DFT results

According to rev-vdW-DF2, dissociation of adsorbed cyclo[CH(SiH3)CHCHCHCH] into adsorbed Cp and adsorbed SiH3 on Ru/Si-terminated CsCl-type RuSi(110) (remark: it probably has a faster way to split) has a TS Si···C distance (bond cleavage) of 2.78 angstrom, an imaginary frequency of the transition state (magnitude, rigid slab) of 155 1/cm, a total net Bader charge of the adsorbed species in the TS geometry of 0.09 e and a zero-point energy correction to the forward activation energy of -0.07 eV. At the rev-vdW-DF2 level, the reaction vtms* → Si(CH3)2(CHCH2)* + CH3* on Al-terminated θ-CuAl2(001) (vtms: vinyltrimethylsilane, SiC5H12) shows a TS Si···C distance (bond cleavage) of 2.76 angstrom, an imaginary frequency of the transition state (magnitude, rigid slab) of 92 1/cm, a total net Bader charge of the adsorbed species in the TS geometry of -1.46 e and a zero-point energy correction to the forward activation energy of -0.06 eV.